{"compound": "Mg2CuGa8", "space_group": "Cmmm", "system": "Zn substituting for Ga (site 2 of 3), 1 in 24", "method": "DFT-PBEsol", "substitution energy E_sub [eV]": 0.05}
{"compound": "cubic GaIrV6", "space_group": "Pm-3, No. 200", "system": "Ge incorporated on the Ga sublattice, site fraction 1/4", "method": "hybrid DFT (HSE06)", "substitution energy E_sub [eV]": -0.53}
{"compound": "AlB2-type TaB2", "space_group": "P6/mmm", "system": "Hf substituting for Ta, 1 in 8", "method": "TM", "remark": "doubtful", "substitution energy E_sub [eV]": -1.21}
{"compound": "hexagonal Hf3O", "space_group": "P6322, No. 182", "system": "F incorporated on the O sublattice, site fraction 1/6", "method": "SevenNet-0 (machine-learned potential)", "substitution energy E_sub [eV]": 1.57}
{"compound": "monoclinic ZrBaAs2O8", "space_group": "C2/m, No. 12", "system": "Ge incorporated on the As sublattice, site fraction 1/8", "method": "DFT (r2SCAN)", "remark": "doubtful: two programs disagree under PBEsol", "substitution energy E_sub [eV]": 1.21}
{"compound": "Ba2VO4", "space_group": "P21/c", "system": "Cl substituting for O (site 3 of 4), 1 in 16", "method": "DFT-PBEsol", "substitution energy E_sub [eV]": 2.77}
{"compound": "Sn3PtS3Se5", "space_group": "P3m1", "system": "Zr substituting for Pt, 1 in 4", "method": "PET-OMat-S (machine-learned potential)", "remark": "doubtful: it includes the strain energy of another functional's geometry", "substitution energy E_sub [eV]": -2.48}
{"compound": "orthorhombic Zn4AuRh3", "space_group": "Pmmm, No. 47", "system": "Ni incorporated on the Zn sublattice (next to 4 Au and 4 Rh), site fraction 1/16", "method": "MACE-MPA-0 (machine-learned potential)", "substitution energy E_sub [eV]": 1.10}
{"compound": "rock-salt PbSe", "space_group": "Fm-3m", "system": "Ni substituting for Pb, 1 in 16", "method": "DFT-PBEsol", "substitution energy E_sub [eV]": 2.25}
{"compound": "TiCu2", "space_group": "Fd-3m", "system": "V substituting for Ti, 1 in 8", "method": "PET-OMat-S (machine-learned potential)", "substitution energy E_sub [eV]": 0.41}
{"compound": "La2Pt5Zn5", "space_group": "Pmmm", "system": "Fe substituting for Pt (next to 6 Zn), 1 in 10", "method": "hybrid DFT (HSE06)", "substitution energy E_sub [eV]": 1.84}
{"compound": "monoclinic Hg2CdS3", "space_group": "C2, No. 5", "system": "Bi incorporated on the Hg sublattice, site fraction 1/8", "method": "MACE-MPA-0+D3(BJ) (machine-learned potential)", "substitution energy E_sub [eV]": -0.25}
{"compound": "monoclinic Co7RuNb2Ta2", "space_group": "C2/m, No. 12", "system": "Pt incorporated on the Co sublattice (site 3 of 4), site fraction 1/21", "method": "DFT (r2SCAN)", "substitution energy E_sub [eV]": -0.69}
{"compound": "MgCd2Zn2O5", "space_group": "Cm", "system": "Ga substituting for Zn (site 2 of 2), 1 in 6", "method": "hybrid DFT (HSE06)", "substitution energy E_sub [eV]": -0.66}
{"compound": "orthorhombic lithium manganese(III) oxide (LiMnO2)", "space_group": "Fddd, No. 70", "system": "Ag incorporated on the Li sublattice, site fraction 1/8", "method": "hybrid DFT (HSE06)", "substitution energy E_sub [eV]": 4.86}
{"compound": "rhombohedral TiTa4C5", "space_group": "R-3m, No. 166", "system": "B incorporated on the C sublattice (site 2 of 3), site fraction 1/20", "method": "hybrid DFT (HSE06)", "substitution energy E_sub [eV]": 0.04}